[DFT-r2SCAN] L21 ScAu2In, (110) face: work function = 4.23 eV